formula	symmetry	system	functional	remark	result
Ti-Cr-Mn-Al compound TiCrMnAl	F$\bar{4}$3m, no. 216	(110)-oriented surface, slab thickness = 4.2 Å	optB86b-vdW+SOC	doubtful	work function 4.42 eV
AlAsO4	Cmmm	-	vdW-DF3-opt1	-	hole effective mass (harmonic mean over directions) 1.267 mₑ; G$_{Hill}$ 139.6 GPa; Hill-averaged Young's modulus 345.8 GPa; polycrystalline Poisson's ratio ν (Hill average) 0.238; longitudinal sound velocity v$_{l}$ (polycrystalline) 9.040 km s⁻¹